DFT results

MgHg5Se4Te2 (P3m1, No. 156) / PET-OMat-S (machine-learned potential) / B0: 38 GPa